Compound, Space group, System, Functional, Formation energy with Fermi level in mid gap [eV]
scheelite-type LuVO4, I41/a, "O vacancy, in the growth that favours it most", r²SCAN with HSE06 band edges, -0.28